Simulation summary

With r²SCAN+rVV10, we obtain for Ba2ZnSi2S7 (C2/c, No. 15) (temperature: 600 K) a median mean free path of heat-carrying phonons of 29 nm, a median v_g (heat carriers) of 2.3 km/s and a median heat-carrier lifetime of 11 ps.
With HSE06+SOC, we obtain for mobile electrons in BiPdSbO6 (P-31c, No. 163) an absolute Seebeck coefficient S(T = 600 K) at doping level N = 1e+18 cm⁻³ of -746 μV/K, an absolute Seebeck coefficient S(T = 600 K) at doping level N = 1e+19 cm⁻³ of -547 μV/K, an absolute Seebeck coefficient S(T = 600 K) at doping level N = 1e+20 cm⁻³ of -349 μV/K and an absolute Seebeck coefficient S(T = 600 K) at doping level N = 1e+21 cm⁻³ of -147 μV/K.
Calculations on CsDySiS4 (P2_12_12_1, No. 19) with r²SCAN and r²SCAN+rVV10 yield a total (electronic + ionic) dielectric constant of 9.
With r²SCAN+U, we obtain for MgNiP2O7 (P-1, No. 2) an rms atomic displacement of magnesium per Cartesian direction at 0 K of 0.051 angstrom, an rms atomic displacement of nickel per Cartesian direction at 0 K of 0.042 angstrom, an rms atomic displacement of phosphorus per Cartesian direction at 0 K of 0.038 angstrom and an rms atomic displacement of oxygen per Cartesian direction at 0 K of 0.056 angstrom.
Calculations on electrons in SrYCuTeS2 (Cmcm) with r²SCAN+SOC (remark: The undoped crystal's own electrons and holes change the coefficient by 10 μV/K or more up to 10¹⁸ per cm³ at 900 K, and the second set's often at heavier doping and lower temperature too. Those values hang on the gap, and on giving electrons and holes the same relaxation time. r2SCAN usually makes a gap too narrow. HSE06 gives these bands a gap of 1.42 eV) yield an absolute Seebeck coefficient S(T = 300 K) at doping level N = 1e+18 cm⁻³ of -487 μV/K, an absolute Seebeck coefficient S(T = 300 K) at doping level N = 1e+19 cm⁻³ of -291 μV/K, an absolute Seebeck coefficient S(T = 300 K) at doping level N = 1e+20 cm⁻³ of -115 μV/K and an absolute Seebeck coefficient S(T = 300 K) at doping level N = 1e+21 cm⁻³ of -26 μV/K.
Calculations on ZnIn2GeO6 (R3, No. 146) with r²SCAN yield a total (electronic + ionic) dielectric constant of 15.
Calculations on SrSeO4 (Cmcm, No. 63) with r²SCAN yield a square root of the a-axis mean-square displacement of O at 298 K of 0.138 angstrom, an rms vibrational amplitude of O in the b direction at 298 K of 0.108 angstrom and a u_rms of O along c at 298 K of 0.135 angstrom.
With r²SCAN, we obtain for Ag3PSe4 (I-42m, No. 121) (remark: signs depend on the cell's orientation) a frequency-doubling coefficient d14 of -72.6 pm/V.
Calculations on electrons in La3BiO3 (C2/m) with r²SCAN+SOC (remark: The undoped crystal's own electrons and holes change the coefficient by 10 μV/K or more up to 10¹⁸ per cm³ at 600 K and up to 10²⁰ at 900 K, and the second set's often at heavier doping and lower temperature too. Those values, of which some even have their sign reversed, hang on the gap, and on giving electrons and holes the same relaxation time. r2SCAN usually makes a gap too narrow. HSE06 gives these bands a gap of 0.89 eV) yield an absolute Seebeck coefficient S(T = 600 K) at doping level N = 1e+18 cm⁻³ of -301 μV/K, an absolute Seebeck coefficient S(T = 600 K) at doping level N = 1e+19 cm⁻³ of -524 μV/K, an absolute Seebeck coefficient S(T = 600 K) at doping level N = 1e+20 cm⁻³ of -335 μV/K and an absolute Seebeck coefficient S(T = 600 K) at doping level N = 1e+21 cm⁻³ of -157 μV/K.
Calculations on HfSnO4 (I-4m2, No. 119) with r²SCAN yield an isochoric specific heat capacity (298 K) of 0.312 J/(g K).
Calculations on InTaO4 (I41md) with r²SCAN yield an ω_LO,max of 827 cm^-1.
Calculations on alpha-LiFe5O8 with r²SCAN+U yield a highest phonon frequency ω_max of 723 cm^-1, a highest LO phonon frequency at Γ of 716 cm^-1, a phonon band center of 369 cm^-1, a Debye temperature from the first moment of the phonon density of states of 707 K, a maximum phonon gap of 0 cm^-1 and a zero-point vibrational energy of 68.6 meV per atom.
With HSE06+SOC, we obtain for Ba2ZnBiAs (P2_1/m, No. 11) a carrier concentration n = p in the undoped material at room temperature of 1.5e+14 per cm³, a carrier concentration n = p in the undoped material at 600 K of 1.5e+17 per cm³ and a carrier concentration n = p in the undoped material at 900 K of 2.1e+18 per cm³.
Calculations on Sr2Co(SeO3)3 (P-1, No. 2) (temperature: 300 K) with r²SCAN+U yield a single-grain lattice thermal conductivity κ_l (a axis, 100 nm grain) of 1.1 W/(m K), a lattice thermal conductivity along the b axis within a single 100 nm grain of 1.1 W/(m K) and a c-axis κ_ph within one 100 nm crystallite of 1.3 W/(m K).
With r²SCAN, we obtain for Ca3Si2O7 (Ima2, No. 46) an rms atomic displacement of calcium per Cartesian direction at 0 K of 0.048 angstrom, an rms atomic displacement of silicon per Cartesian direction at 0 K of 0.042 angstrom and an rms atomic displacement of oxygen per Cartesian direction at 0 K of 0.057 angstrom.
With r²SCAN, we obtain for Nb3Au2 (I4/mmm) (at 600 K) (remark: metallic, and in good metals electrons carry most of the heat; by r2SCAN, their part is 26 W/(m K) at 300 K; the lattice part leaves out scattering by electrons, so may be too high) a κ_L of 2.9 W/(m K), a κ_lat without phonon-isotope scattering of 2.9 W/(m K), a lattice thermal conductivity at a crystallite size of 100 nm of 2.1 W/(m K), a phonon thermal diffusivity of 1.2 mm²/s, a heat capacity at constant volume (C_v) of 2.32 MJ/(m³ K) and an anharmonic phonon linewidth as a percentage of phonon frequency (weighted by heat capacity) of 2.0.